First-principles data

NaSc3HgSb2As2 (Cmm2, #35); revTPSS (remark: doubtful: it includes the strain energy of another functional's geometry); mixing energy relative to NaSc3HgSb4 and NaSc3HgAs4 in the P-43m structure -1.244 meV/atom
AuGaAl, thin film exposing the (110) face, thickness ≈ 11 Å, Mg substituted for the outermost Al; r2SCAN+rVV10; density of states within about 0.2 eV of the Fermi energy 0.363 states/eV per atom
TaNbAl6 (C2/m), (010) surface, 5.7 Å film; GGA-PBE (remark: doubtful: it includes the strain energy of another functional's geometry); surface energy 2.10 J m⁻²
Cs3As2I9 (P-3m1, #164); PET-OMat-S (machine-learned potential); cell volume per atom 46.1 Å³/atom
B2 IrAl (Pm-3m), (110) surface, 10.5 Å film; GGA-PBE; computed band gap Eg 0.00 eV
HfNbS4 (P-3m1, #164), neutral V_S (next to 3 Hf), 24-atom simulation cell; r2SCAN+D3(BJ); mean outward displacement of first-shell atoms from the defect site -0.002 Å; maximum displacement of a host atom from its unrelaxed position 0.024 Å
K5NaMnCl8 (Immm); PET-OMat-S (machine-learned potential); transverse elastic wave velocity in the polycrystal 2.122 km s⁻¹; Debye temperature (elastic) 222.6 K
ordered YSc0.5Al0.5N2 (R3m, #160); GGA-PBE; ΔHf -1.49 eV per atom
Al2Cu (P-3m1), Mn substituting for Cu, 1 in 9; GGA-PBEsol; density of states within about 0.4 eV of the Fermi energy 0.348 states/eV per atom; electron spin polarization in an energy window around EF -21.28 %; M_tot per cell 2.442 μB; largest local spin magnetic moment μ_spin 2.434 μB
LiAuAsCl (Pmmn, #59), neutral V_As, 32-atom cell, chemical potentials of the pure elements; PBE+D3 (remark: doubtful: it includes the strain energy of another functional's geometry); E_f 0.85 eV
(010) SnS surface (Pnma, #62), t_film = 4.0 Å; GGA-PBEsol; ionization potential 5.16 eV; vs lab value: SnS (Pnma): ionisation energy = 4.71 eV (single crystal, 300 K, XPS)
MoSSe (Cm), sheet, 2 layers; r2SCAN+D3(BJ); computed lowest direct bandgap 1.570 eV
Bi2PV3C6, atomically thin sheet; HSEsol (remark: doubtful: it includes the strain energy of another functional's geometry); alloy formation energy referenced to the corresponding BiVC2 and PVC2 sheets -81.50 meV/atom
BiFeO2S (P4mm, #99), neutral F_i, 30-atom simulation cell; HSE (remark: doubtful); computed maximum gap around the Fermi energy 0.989 eV
TaGe2, thin film exposing the (0001) face, thickness ≈ 9 Å, As substituted for the outermost Ge; DFT-LDA; density of states within about 0.2 eV of the Fermi energy 0.446 states/eV per atom
zinc-blende GaN; HSE; computed band gap Eg 2.79 eV; vs lab value: band gap = 3.23 eV (zincblende, 298 K)